{"formula": "Au12ZnCu3", "sg": "Im-3m", "xc": "PET-OMat-S (machine-learned potential)", "bulk modulus B [GPa]": 135}
{"formula": "tetragonal VZn2Ga", "sg": "No. 123", "xc": "DFT-PBEsol", "bulk modulus B [GPa]": 137}